Relaxed structures from a DFT study of Bi at the Σ11 (332)[1-10] symmetric tilt grain boundary in fcc Cu

They can include metastable forms and reference structures, such as a clean host or a free molecule. Learned potentials proposed many of the starting structures, and made any amorphous part.

A periodic cell (1 Bi and 247 Cu atoms), relaxed in r2SCAN with the first 40 atoms held:
248
Lattice="10.1135 0 0 5.0567 11.8591 0 0 0 24.1077" pbc="T T T"
Cu 1.264 0.145 0.593
Cu 3.793 0.145 0.593
Cu 6.321 0.145 0.593
Cu 8.849 0.145 0.593
Cu 2.528 2.314 0.646
Cu 5.057 2.314 0.646
Cu 7.585 2.314 0.646
Cu 10.113 2.314 0.646
Cu 3.793 4.415 1.07
Cu 6.321 4.415 1.07
Cu 8.849 4.415 1.07
Cu 11.377 4.415 1.07
Cu 5.057 6.715 1.414
Cu 7.585 6.715 1.414
Cu 10.113 6.715 1.414
Cu 12.641 6.715 1.414
Cu 6.321 8.959 1.498
Cu 8.849 8.959 1.498
Cu 11.377 8.959 1.498
Cu 13.906 8.959 1.498
Cu 3.793 3.03 22.609
Cu 6.321 3.03 22.609
Cu 8.849 3.03 22.609
Cu 11.377 3.03 22.609
Cu 2.528 0.786 22.694
Cu 5.057 0.786 22.694
Cu 7.585 0.786 22.694
Cu 10.113 0.786 22.694
Cu 6.321 10.344 23.037
Cu 8.849 10.344 23.037
Cu 11.377 10.344 23.037
Cu 13.906 10.344 23.037
Cu 3.793 6.074 23.515
Cu 6.321 6.074 23.515
Cu 8.849 6.074 23.515
Cu 11.377 6.074 23.515
Cu 5.057 8.244 23.462
Cu 7.585 8.244 23.462
Cu 10.113 8.244 23.462
Cu 12.641 8.244 23.462
Cu 5.057 10.943 2.346
Cu 7.587 10.943 2.349
Cu 12.641 10.943 2.348
Cu 10.114 10.943 2.354
Cu 1.265 1.295 2.699
Cu 3.795 1.29 2.697
Cu 6.321 1.29 2.696
Cu 8.851 1.294 2.698
Cu 2.526 3.426 2.981
Cu 5.057 3.426 2.972
Cu 7.589 3.426 2.979
Cu 10.114 3.429 2.984
Cu 3.79 5.62 3.281
Cu 6.323 5.621 3.28
Cu 8.853 5.625 3.288
Cu 11.375 5.624 3.289
Cu 5.058 7.848 3.567
Cu 7.59 7.858 3.565
Cu 10.114 7.865 3.569
Cu 12.639 7.857 3.566
Cu 6.322 9.904 4.141
Cu 13.905 9.904 4.141
Cu 8.848 9.92 4.161
Cu 11.378 9.919 4.161
Cu 2.531 0.2 4.606
Cu 5.057 0.198 4.619
Cu 7.582 0.199 4.603
Cu 10.113 0.196 4.594
Cu 1.262 2.374 4.934
Cu 3.794 2.375 4.914
Cu 6.321 2.376 4.911
Cu 8.852 2.374 4.931
Cu 2.523 4.548 5.199
Cu 5.056 4.549 5.188
Cu 7.591 4.549 5.196
Cu 10.114 4.546 5.214
Cu 3.786 6.733 5.484
Cu 6.329 6.733 5.483
Cu 8.856 6.745 5.492
Cu 11.374 6.745 5.493
Cu 5.058 8.839 5.967
Cu 7.593 8.856 5.979
Cu 10.114 8.873 5.991
Cu 12.635 8.856 5.98
Cu 6.322 10.933 6.469
Cu 13.904 10.931 6.468
Cu 8.848 10.964 6.539
Cu 11.379 10.963 6.539
Cu 2.535 1.3 6.84
Cu 5.059 1.306 6.837
Cu 7.581 1.299 6.836
Cu 10.114 1.272 6.831
Cu 3.792 3.492 7.121
Cu 6.324 3.494 7.116
Cu 8.854 3.476 7.152
Cu 11.377 3.475 7.158
Cu 2.521 5.655 7.411
Cu 5.057 5.661 7.396
Cu 7.596 5.655 7.408
Cu 10.116 5.655 7.418
Cu 3.783 7.793 7.785
Cu 6.334 7.793 7.785
Cu 8.861 7.806 7.802
Cu 11.37 7.806 7.802
Cu 5.057 9.791 8.421
Cu 7.602 9.804 8.477
Cu 10.113 9.845 8.488
Cu 12.625 9.803 8.48
Cu 1.329 0.083 8.668
Cu 8.788 0.08 8.667
Cu 3.81 0.242 8.756
Cu 6.306 0.24 8.755
Cu 5.058 2.483 9.044
Cu 2.591 2.459 9.079
Cu 7.523 2.462 9.069
Cu 3.8 4.645 9.338
Cu 6.314 4.646 9.336
Cu 8.841 4.654 9.365
Cu 11.387 4.653 9.369
Cu 7.596 6.847 9.633
Cu 10.117 6.843 9.641
Cu 12.638 6.849 9.634
Cu 5.06 6.86 9.61
Bi 10.109 2.139 9.714
Cu 3.778 8.762 10.598
Cu 6.339 8.764 10.595
Cu 8.864 8.78 10.599
Cu 11.367 8.779 10.601
Cu 5.061 10.936 10.561
Cu 7.606 11.031 10.617
Cu 10.119 11.045 10.64
Cu 12.63 11.029 10.62
Cu 3.842 1.542 10.966
Cu 6.289 1.545 10.964
Cu 5.062 3.682 11.386
Cu 2.59 3.786 11.394
Cu 7.535 3.784 11.387
Cu 3.817 5.906 11.44
Cu 6.309 5.903 11.438
Cu 8.86 5.89 11.471
Cu 11.378 5.893 11.472
Cu 10.119 3.746 11.77
Cu 1.651 1.709 11.987
Cu 8.476 1.711 11.998
Cu 6.277 11.428 12.602
Cu 13.962 11.428 12.602
Cu 8.82 11.716 12.611
Cu 11.417 11.719 12.611
Cu 5.062 9.37 12.719
Cu 7.622 9.473 12.719
Cu 12.615 9.474 12.722
Cu 10.118 9.571 12.724
Cu 3.773 7.404 13.222
Cu 6.346 7.402 13.222
Cu 8.868 7.469 13.2
Cu 11.365 7.471 13.201
Cu 3.773 2.919 13.524
Cu 6.355 2.917 13.52
Cu 2.54 5.211 13.494
Cu 5.062 5.152 13.461
Cu 7.584 5.208 13.493
Cu 10.119 5.311 13.581
Cu 8.868 3.117 13.887
Cu 11.373 3.115 13.882
Cu 2.48 0.916 14.342
Cu 7.643 0.916 14.342
Cu 10.118 0.945 14.254
Cu 5.06 0.926 14.37
Cu 8.847 10.584 14.748
Cu 11.385 10.586 14.747
Cu 6.315 10.553 14.789
Cu 13.918 10.553 14.789
Cu 5.06 8.419 15.097
Cu 7.586 8.442 15.093
Cu 12.648 8.443 15.094
Cu 10.117 8.451 15.092
Cu 3.811 6.226 15.408
Cu 6.309 6.226 15.407
Cu 8.827 6.265 15.434
Cu 11.406 6.266 15.434
Cu 5.062 3.992 15.628
Cu 2.564 4.061 15.734
Cu 7.558 4.061 15.735
Cu 10.119 4.107 15.798
Cu 3.781 1.94 16.185
Cu 6.34 1.939 16.184
Cu 1.254 1.958 16.204
Cu 8.867 1.958 16.204
Cu 5.061 11.684 16.641
Cu 12.648 11.673 16.649
Cu 7.585 11.672 16.65
Cu 10.116 11.668 16.652
Cu 6.322 9.491 17.008
Cu 8.851 9.494 16.994
Cu 11.383 9.495 16.993
Cu 13.914 9.491 17.008
Cu 5.059 7.304 17.314
Cu 7.575 7.31 17.316
Cu 10.116 7.308 17.315
Cu 12.657 7.311 17.317
Cu 3.811 5.11 17.628
Cu 6.309 5.111 17.628
Cu 8.839 5.129 17.663
Cu 11.395 5.129 17.663
Cu 5.059 2.973 18.049
Cu 2.53 2.978 18.075
Cu 7.588 2.977 18.075
Cu 10.116 2.983 18.095
Cu 1.265 0.879 18.575
Cu 3.793 0.878 18.574
Cu 6.321 0.877 18.573
Cu 8.85 0.878 18.575
Cu 5.059 10.56 18.9
Cu 7.589 10.556 18.9
Cu 10.115 10.554 18.897
Cu 12.643 10.556 18.9
Cu 3.796 8.374 19.218
Cu 6.319 8.374 19.218
Cu 8.849 8.371 19.211
Cu 11.379 8.371 19.211
Cu 5.058 6.188 19.535
Cu 7.578 6.189 19.539
Cu 10.115 6.189 19.544
Cu 12.651 6.189 19.538
Cu 3.798 4.011 19.922
Cu 6.319 4.011 19.922
Cu 8.848 4.013 19.94
Cu 11.382 4.013 19.94
Cu 2.531 1.961 20.528
Cu 5.058 1.96 20.525
Cu 7.585 1.96 20.527
Cu 10.115 1.96 20.53
Cu 6.324 11.598 20.809
Cu 8.852 11.598 20.809
Cu 11.379 11.598 20.808
Cu 13.907 11.598 20.809
Cu 5.058 9.405 21.13
Cu 7.587 9.402 21.128
Cu 10.114 9.402 21.127
Cu 12.642 9.402 21.128
Cu 3.795 7.26 21.433
Cu 6.321 7.26 21.433
Cu 8.849 7.258 21.431
Cu 11.38 7.258 21.431
Cu 5.058 5.018 21.75
Cu 2.533 5.019 21.754
Cu 7.582 5.019 21.754
Cu 10.114 5.019 21.757

A slab (1 Bi and 247 Cu atoms), relaxed in r2SCAN with the first 40 atoms held:
248
Lattice="10.1135 0 0 5.0567 11.8591 0 0 0 36.2" pbc="T T F"
Cu 3.795 3.041 16.538
Cu 6.323 3.041 16.538
Cu 8.852 3.041 16.538
Cu 11.379 3.041 16.538
Cu 2.531 0.816 16.65
Cu 5.059 0.816 16.65
Cu 7.587 0.816 16.65
Cu 10.115 0.816 16.65
Cu 6.323 10.397 17.02
Cu 8.852 10.397 17.02
Cu 11.379 10.397 17.02
Cu 13.908 10.397 17.02
Cu 3.795 6.149 17.54
Cu 6.323 6.149 17.54
Cu 8.852 6.149 17.54
Cu 11.379 6.149 17.54
Cu 5.059 8.313 17.496
Cu 7.587 8.313 17.496
Cu 10.115 8.313 17.496
Cu 12.644 8.313 17.496
Cu 1.266 0.22 18.663
Cu 3.795 0.22 18.663
Cu 6.323 0.22 18.663
Cu 8.852 0.22 18.663
Cu 2.531 2.384 18.707
Cu 5.059 2.384 18.707
Cu 7.587 2.384 18.707
Cu 10.115 2.384 18.707
Cu 3.795 4.467 19.183
Cu 6.323 4.467 19.183
Cu 8.852 4.467 19.183
Cu 11.379 4.467 19.183
Cu 5.059 6.745 19.553
Cu 7.587 6.745 19.553
Cu 10.115 6.745 19.553
Cu 12.644 6.745 19.553
Cu 6.323 8.971 19.665
Cu 8.852 8.971 19.665
Cu 11.379 8.971 19.665
Cu 13.908 8.971 19.665
Cu 6.32 11.563 6.495
Cu 8.848 11.563 6.494
Cu 11.377 11.563 6.495
Cu 13.905 11.563 6.494
Cu 5.056 9.448 6.796
Cu 7.584 9.448 6.796
Cu 10.113 9.448 6.796
Cu 12.641 9.448 6.796
Cu 3.792 7.311 7.147
Cu 6.32 7.311 7.147
Cu 8.849 7.311 7.147
Cu 11.377 7.311 7.147
Cu 2.528 5.165 7.499
Cu 5.056 5.165 7.5
Cu 7.584 5.165 7.5
Cu 10.113 5.165 7.5
Cu 3.792 3.021 7.85
Cu 6.321 3.021 7.851
Cu 8.849 3.021 7.851
Cu 11.378 3.021 7.851
Cu 2.528 0.906 8.238
Cu 5.056 0.906 8.238
Cu 7.585 0.906 8.238
Cu 10.113 0.906 8.238
Cu 6.322 10.575 8.701
Cu 8.85 10.574 8.7
Cu 11.378 10.574 8.7
Cu 13.907 10.575 8.7
Cu 5.058 8.391 9.038
Cu 7.586 8.391 9.039
Cu 10.115 8.391 9.038
Cu 12.643 8.391 9.038
Cu 3.793 6.219 9.393
Cu 6.322 6.219 9.393
Cu 8.85 6.219 9.393
Cu 11.378 6.219 9.393
Cu 2.53 4.052 9.755
Cu 5.059 4.052 9.756
Cu 7.587 4.052 9.756
Cu 10.115 4.052 9.755
Cu 1.267 1.911 10.167
Cu 3.795 1.911 10.167
Cu 6.324 1.911 10.167
Cu 8.852 1.911 10.167
Cu 5.06 11.649 10.591
Cu 7.589 11.649 10.591
Cu 10.117 11.649 10.59
Cu 12.645 11.649 10.59
Cu 6.324 9.474 10.936
Cu 8.853 9.474 10.936
Cu 11.381 9.474 10.936
Cu 13.91 9.474 10.936
Cu 5.06 7.298 11.287
Cu 7.588 7.298 11.287
Cu 10.117 7.298 11.288
Cu 12.645 7.298 11.288
Cu 3.796 5.125 11.655
Cu 6.324 5.126 11.655
Cu 8.853 5.125 11.655
Cu 11.381 5.125 11.654
Cu 2.53 2.976 12.063
Cu 5.059 2.976 12.063
Cu 7.587 2.975 12.063
Cu 10.115 2.976 12.063
Cu 1.265 0.861 12.523
Cu 3.794 0.861 12.523
Cu 6.322 0.861 12.522
Cu 8.85 0.861 12.523
Cu 5.057 10.546 12.851
Cu 7.585 10.546 12.851
Cu 10.114 10.546 12.85
Cu 12.642 10.546 12.85
Cu 3.792 8.379 13.187
Cu 6.32 8.378 13.187
Cu 8.848 8.378 13.187
Cu 11.377 8.379 13.189
Cu 5.056 6.207 13.546
Cu 7.585 6.207 13.546
Cu 10.113 6.207 13.545
Cu 12.641 6.207 13.545
Cu 3.793 4.029 13.946
Cu 6.321 4.03 13.945
Cu 8.85 4.029 13.946
Cu 11.378 4.029 13.946
Cu 2.529 1.956 14.467
Cu 5.058 1.956 14.467
Cu 7.586 1.956 14.468
Cu 10.114 1.956 14.467
Cu 6.322 11.605 14.767
Cu 8.851 11.605 14.766
Cu 11.379 11.606 14.766
Cu 13.907 11.605 14.766
Cu 5.058 9.427 15.109
Cu 7.586 9.427 15.109
Cu 10.114 9.428 15.11
Cu 12.643 9.428 15.11
Cu 3.794 7.301 15.439
Cu 6.323 7.3 15.44
Cu 8.852 7.301 15.439
Cu 11.38 7.3 15.44
Cu 2.531 5.069 15.776
Cu 5.059 5.069 15.776
Cu 7.587 5.068 15.776
Cu 10.116 5.069 15.775
Cu 5.06 10.998 20.428
Cu 7.586 10.998 20.427
Cu 10.115 10.999 20.426
Cu 12.644 10.999 20.426
Cu 1.267 1.37 20.769
Cu 3.795 1.371 20.766
Cu 6.324 1.37 20.764
Cu 8.853 1.371 20.765
Cu 2.53 3.497 21.093
Cu 5.059 3.496 21.094
Cu 7.588 3.496 21.094
Cu 10.116 3.496 21.092
Cu 3.795 5.674 21.435
Cu 6.323 5.674 21.438
Cu 8.852 5.674 21.434
Cu 11.38 5.674 21.435
Cu 5.059 7.884 21.734
Cu 7.586 7.884 21.734
Cu 10.115 7.884 21.735
Cu 12.644 7.884 21.735
Cu 6.322 9.957 22.259
Cu 8.851 9.959 22.253
Cu 11.378 9.96 22.255
Cu 13.907 9.959 22.253
Cu 2.529 0.277 22.659
Cu 5.057 0.277 22.658
Cu 7.586 0.277 22.658
Cu 10.113 0.277 22.66
Cu 3.789 2.45 23.018
Cu 6.32 2.448 23.016
Cu 8.851 2.449 23.018
Cu 1.264 2.453 23.024
Cu 2.528 4.616 23.353
Cu 5.056 4.615 23.353
Cu 7.588 4.614 23.352
Cu 10.115 4.616 23.352
Cu 3.793 6.788 23.678
Cu 6.322 6.789 23.678
Cu 8.85 6.788 23.678
Cu 11.378 6.787 23.679
Cu 5.053 8.902 24.138
Cu 7.591 8.902 24.138
Cu 10.116 8.903 24.135
Cu 12.642 8.903 24.135
Cu 6.324 11.053 24.545
Cu 8.854 11.051 24.547
Cu 11.381 11.053 24.548
Cu 13.907 11.05 24.546
Cu 2.531 1.369 24.919
Cu 5.058 1.368 24.916
Cu 7.59 1.367 24.915
Cu 10.118 1.369 24.919
Cu 3.792 3.543 25.268
Cu 6.325 3.542 25.268
Cu 8.856 3.542 25.268
Cu 11.381 3.551 25.286
Cu 2.531 5.715 25.617
Cu 5.06 5.718 25.61
Cu 7.588 5.718 25.61
Cu 10.117 5.715 25.617
Cu 3.787 7.834 26.038
Cu 6.323 7.842 26.023
Cu 8.859 7.833 26.039
Cu 11.38 7.832 26.033
Cu 5.058 9.979 26.442
Cu 7.587 9.979 26.442
Cu 10.117 9.973 26.445
Cu 12.64 9.973 26.445
Cu 1.264 0.288 26.807
Cu 3.793 0.284 26.805
Cu 6.321 0.285 26.807
Cu 8.849 0.283 26.805
Cu 2.529 2.466 27.173
Cu 5.058 2.456 27.165
Cu 7.587 2.456 27.164
Cu 10.115 2.466 27.172
Cu 3.795 4.641 27.504
Cu 6.322 4.639 27.499
Cu 8.848 4.641 27.503
Cu 11.378 4.667 27.545
Cu 5.063 6.834 27.948
Cu 7.578 6.834 27.948
Cu 10.112 6.828 27.974
Cu 12.643 6.829 27.975
Cu 8.844 8.949 28.347
Cu 13.911 8.948 28.345
Cu 6.321 8.95 28.345
Cu 11.377 8.951 28.349
Cu 5.057 11.091 28.7
Cu 7.584 11.092 28.7
Cu 10.11 11.089 28.699
Cu 12.644 11.088 28.699
Cu 1.264 1.376 29.052
Cu 3.791 1.377 29.052
Cu 6.321 1.363 29.052
Cu 8.851 1.377 29.052
Cu 2.535 3.513 29.42
Cu 5.065 3.497 29.403
Cu 7.577 3.497 29.402
Cu 10.107 3.513 29.419
Cu 3.871 5.629 29.721
Cu 6.321 5.621 29.697
Cu 8.771 5.629 29.721
Bi 11.378 5.855 30.316

A slab (1 Bi and 248 Cu atoms), relaxed in r2SCAN with the first 40 atoms held:
249
Lattice="10.1135 0 0 5.0567 11.8591 0 0 0 36.2" pbc="T T F"
Cu 3.795 3.041 16.538
Cu 6.323 3.041 16.538
Cu 8.852 3.041 16.538
Cu 11.379 3.041 16.538
Cu 2.531 0.816 16.65
Cu 5.059 0.816 16.65
Cu 7.587 0.816 16.65
Cu 10.115 0.816 16.65
Cu 6.323 10.397 17.02
Cu 8.852 10.397 17.02
Cu 11.379 10.397 17.02
Cu 13.908 10.397 17.02
Cu 3.795 6.149 17.54
Cu 6.323 6.149 17.54
Cu 8.852 6.149 17.54
Cu 11.379 6.149 17.54
Cu 5.059 8.313 17.496
Cu 7.587 8.313 17.496
Cu 10.115 8.313 17.496
Cu 12.644 8.313 17.496
Cu 1.266 0.22 18.663
Cu 3.795 0.22 18.663
Cu 6.323 0.22 18.663
Cu 8.852 0.22 18.663
Cu 2.531 2.384 18.707
Cu 5.059 2.384 18.707
Cu 7.587 2.384 18.707
Cu 10.115 2.384 18.707
Cu 3.795 4.467 19.183
Cu 6.323 4.467 19.183
Cu 8.852 4.467 19.183
Cu 11.379 4.467 19.183
Cu 5.059 6.745 19.553
Cu 7.587 6.745 19.553
Cu 10.115 6.745 19.553
Cu 12.644 6.745 19.553
Cu 6.323 8.971 19.665
Cu 8.852 8.971 19.665
Cu 11.379 8.971 19.665
Cu 13.908 8.971 19.665
Cu 6.32 11.562 6.496
Cu 8.849 11.562 6.495
Cu 11.377 11.562 6.496
Cu 13.905 11.562 6.496
Cu 5.056 9.447 6.798
Cu 7.585 9.447 6.798
Cu 10.113 9.447 6.798
Cu 12.641 9.447 6.798
Cu 3.792 7.31 7.148
Cu 6.321 7.31 7.149
Cu 8.849 7.31 7.148
Cu 11.377 7.31 7.148
Cu 2.528 5.164 7.5
Cu 5.056 5.164 7.5
Cu 7.585 5.164 7.501
Cu 10.113 5.164 7.5
Cu 3.793 3.02 7.851
Cu 6.321 3.019 7.851
Cu 8.85 3.019 7.851
Cu 11.378 3.019 7.851
Cu 2.529 0.905 8.239
Cu 5.057 0.905 8.239
Cu 7.585 0.905 8.239
Cu 10.114 0.905 8.239
Cu 6.322 10.573 8.701
Cu 8.85 10.573 8.701
Cu 11.379 10.573 8.701
Cu 13.907 10.574 8.701
Cu 5.058 8.389 9.039
Cu 7.587 8.39 9.04
Cu 10.115 8.39 9.039
Cu 12.643 8.39 9.039
Cu 3.793 6.218 9.394
Cu 6.322 6.218 9.394
Cu 8.85 6.217 9.393
Cu 11.379 6.218 9.393
Cu 2.53 4.051 9.756
Cu 5.059 4.051 9.756
Cu 7.587 4.051 9.756
Cu 10.115 4.051 9.756
Cu 1.267 1.91 10.168
Cu 3.795 1.91 10.168
Cu 6.324 1.91 10.168
Cu 8.852 1.91 10.168
Cu 5.06 11.648 10.592
Cu 7.589 11.649 10.591
Cu 10.117 11.648 10.591
Cu 12.646 11.648 10.591
Cu 6.324 9.473 10.937
Cu 8.853 9.473 10.937
Cu 11.381 9.473 10.937
Cu 13.91 9.473 10.937
Cu 5.06 7.298 11.288
Cu 7.589 7.297 11.288
Cu 10.117 7.297 11.287
Cu 12.645 7.297 11.288
Cu 3.796 5.125 11.655
Cu 6.324 5.125 11.656
Cu 8.853 5.125 11.655
Cu 11.381 5.125 11.655
Cu 2.53 2.975 12.063
Cu 5.059 2.975 12.063
Cu 7.587 2.975 12.064
Cu 10.115 2.975 12.063
Cu 1.265 0.861 12.524
Cu 3.793 0.861 12.524
Cu 6.322 0.86 12.524
Cu 8.85 0.86 12.524
Cu 5.057 10.546 12.852
Cu 7.585 10.546 12.851
Cu 10.114 10.546 12.852
Cu 12.642 10.546 12.851
Cu 3.791 8.378 13.188
Cu 6.32 8.378 13.188
Cu 8.848 8.377 13.188
Cu 11.377 8.377 13.187
Cu 5.056 6.207 13.546
Cu 7.585 6.207 13.546
Cu 10.113 6.207 13.546
Cu 12.641 6.207 13.546
Cu 3.793 4.029 13.946
Cu 6.321 4.029 13.946
Cu 8.85 4.029 13.946
Cu 11.378 4.029 13.946
Cu 2.529 1.955 14.467
Cu 5.057 1.956 14.468
Cu 7.586 1.956 14.467
Cu 10.114 1.956 14.467
Cu 6.322 11.605 14.767
Cu 8.85 11.605 14.767
Cu 11.38 11.605 14.767
Cu 13.908 11.605 14.767
Cu 5.058 9.427 15.109
Cu 7.587 9.427 15.11
Cu 10.115 9.426 15.109
Cu 12.643 9.427 15.109
Cu 3.795 7.3 15.439
Cu 6.324 7.3 15.439
Cu 8.852 7.3 15.439
Cu 11.38 7.3 15.44
Cu 2.53 5.069 15.776
Cu 5.059 5.068 15.776
Cu 7.588 5.069 15.776
Cu 10.116 5.068 15.776
Cu 5.059 10.999 20.425
Cu 7.586 10.998 20.426
Cu 10.115 10.999 20.424
Cu 12.645 10.998 20.426
Cu 1.266 1.371 20.762
Cu 3.794 1.372 20.764
Cu 6.324 1.372 20.764
Cu 8.852 1.371 20.762
Cu 2.53 3.5 21.098
Cu 5.059 3.497 21.093
Cu 7.587 3.5 21.097
Cu 10.115 3.496 21.096
Cu 3.794 5.675 21.44
Cu 6.322 5.675 21.44
Cu 8.851 5.674 21.434
Cu 11.379 5.674 21.435
Cu 5.058 7.883 21.74
Cu 7.585 7.884 21.733
Cu 10.114 7.884 21.733
Cu 12.644 7.883 21.734
Cu 6.318 9.959 22.256
Cu 8.848 9.96 22.251
Cu 11.379 9.959 22.251
Cu 13.91 9.959 22.256
Cu 2.526 0.278 22.654
Cu 5.055 0.278 22.655
Cu 7.585 0.278 22.655
Cu 10.112 0.276 22.658
Cu 1.264 2.445 23.015
Cu 3.791 2.449 23.019
Cu 6.319 2.449 23.02
Cu 8.846 2.445 23.016
Cu 2.525 4.619 23.36
Cu 5.055 4.614 23.354
Cu 7.585 4.618 23.359
Cu 10.112 4.615 23.352
Cu 3.79 6.788 23.687
Cu 6.321 6.788 23.687
Cu 8.848 6.788 23.675
Cu 11.377 6.789 23.676
Cu 5.056 8.902 24.149
Cu 7.582 8.905 24.13
Cu 10.113 8.906 24.124
Cu 12.645 8.904 24.13
Cu 6.324 11.052 24.548
Cu 8.849 11.055 24.542
Cu 11.38 11.055 24.541
Cu 13.905 11.052 24.547
Cu 2.533 1.362 24.919
Cu 5.058 1.366 24.92
Cu 7.582 1.362 24.918
Cu 10.115 1.366 24.913
Cu 3.793 3.545 25.273
Cu 6.323 3.545 25.273
Cu 8.85 3.537 25.264
Cu 11.379 3.537 25.264
Cu 2.523 5.719 25.624
Cu 5.058 5.718 25.616
Cu 7.592 5.719 25.623
Cu 10.114 5.712 25.612
Cu 3.787 7.84 26.044
Cu 6.326 7.84 26.043
Cu 8.847 7.847 26.019
Cu 11.379 7.847 26.019
Cu 5.056 9.984 26.444
Cu 7.59 9.977 26.449
Cu 10.112 9.976 26.436
Cu 12.635 9.978 26.449
Cu 1.262 0.287 26.808
Cu 3.797 0.276 26.818
Cu 6.313 0.276 26.818
Cu 8.848 0.287 26.807
Cu 2.531 2.451 27.162
Cu 5.055 2.463 27.17
Cu 7.579 2.451 27.162
Cu 10.112 2.454 27.161
Cu 3.788 4.644 27.513
Cu 6.321 4.644 27.512
Cu 8.844 4.627 27.51
Cu 11.378 4.627 27.51
Cu 10.111 6.8 27.893
Cu 5.054 6.831 27.971
Cu 7.579 6.828 27.97
Cu 12.643 6.828 27.97
Cu 6.308 8.955 28.351
Cu 8.819 8.961 28.369
Cu 11.402 8.961 28.367
Cu 13.913 8.954 28.35
Cu 5.053 11.1 28.704
Cu 7.573 11.104 28.706
Cu 10.11 11.086 28.725
Cu 12.648 11.103 28.706
Cu 1.262 1.383 29.056
Cu 3.792 1.379 29.058
Cu 6.315 1.379 29.058
Cu 8.845 1.383 29.057
Cu 2.524 3.518 29.403
Cu 5.053 3.513 29.414
Cu 7.583 3.519 29.402
Cu 10.11 3.514 29.401
Cu 3.794 5.627 29.722
Cu 6.313 5.627 29.721
Cu 8.83 5.636 29.755
Cu 11.391 5.634 29.756
Bi 10.113 7.894 30.496
